Calculated properties

Formula  Symmetry  Case  Method  Remark  Result
ordered Mo₀.₅W₀.₅Se₂  P3̄m1  substitutional Cr on the W site (Cr_W), 16.7% Cr-doped  rev-vdW-DF2  doubtful  lattice constant a 3.297 angstrom; unit-cell parameter c 26.06 angstrom; avg. dopant–NN distance (6 neighbors) 2.463 angstrom; per-atom volume change ΔV/V0 -0.661 %
C40 NbSi₂  P6₄22  (0001) surface, 8.8 Å thick film  PET-OMat-S (machine-learned potential)  -  surface energy per unit area 1.87 J m⁻²
Ge₃N₄  I4̄3d  substitutional Hf on the Ge site (Hf_Ge), 1 out of 12  MACE-MPA-0 (machine-learned potential)  -  energy of substitution -3.02 eV
Al₆SbP₂As₃  P31m  (101̄0) surface, 18.1 Å thick film  PW91  doubtful: it includes the strain energy of another functional's geometry  surface energy per unit area 0.71 J m⁻²
GaPO4  I-4  (100) surface, 7.4 Å film  WC  -  CBM depth below vacuum 5.34 eV
ordered AlAs₀.₅P₀.₅  P4̄m2  -  GW (G₀W₀@PBE)  -  calculated electronic band gap 1.85 eV
Ni₃Al₄  C2/m  -  DFT-PBEsol  -  volume per atom 14.0 A^3/atom
ordered Sn₀.₅Si₀.₅O₂  Cmmm  -  WC  -  volume per atom 10.2 A^3/atom
PtPdGe₂  Pmn2₁  (010) surface, 11.4 Å thick film  DFT-PBEsol  -  average nearest-neighbour interatomic distance 2.488 angstrom; film thickness (nucleus to nucleus) 10.51 angstrom; minimum atomic pair distance r_min 2.458 angstrom
In₅GaAlN₇  Cm  substitutional C on the N site (C_N) (site 2 of 7), 1 out of 21  DFT-PBE  -  energy of substitution 2.83 eV
ZrGa₃  I4/mmm  (100) surface, 5.9 Å thick film  DFT-PBE  -  average nearest-neighbour interatomic distance 2.760 angstrom; film thickness (nucleus to nucleus) 3.926 angstrom; minimum atomic pair distance r_min 2.751 angstrom
Au₂O₃  Fdd2  (010) surface, 12.8 Å thick film  DFT-PBE  -  calculated minimum direct band gap 0.322 eV
ordered Ge₀.₂₅Si₀.₇₅  R3m  neutral interstitial F atom (Fᵢ), 32-atom simulation cell, Si-rich chemical potentials  BLYP  doubtful: it includes the strain energy of another functional's geometry  energy of formation -1.09 eV
ordered PbHf₀.₅Ti₀.₅O₃  P4mm  neutral vacant O site (Va_O) (next to 1 Ti), supercell of 40 atoms  r2SCAN+rVV10  -  calculated largest energy gap near the Fermi level 1.674 eV; calculated ε(lowest unoccupied) − ε(highest occupied) 0.588 eV
GeSb2S4  R3m  neutral Sb interstitial, 28-atom cell  DFT (LDA)  -  calculated ε(lowest unoccupied) − ε(highest occupied) 0.000 eV
ordered Mg₀.₅Zn₀.₅Se₀.₂₅Te₀.₇₅  Pm  substitutional Sb on the Te site (Sb_Te) (site 3 of 3), (001) biaxial strain ε = +2% ({0001} in hexagonal indices), substitution fraction 1/12  DFT-PBEsol  doubtful  calculated largest energy gap near the Fermi level 0.295 eV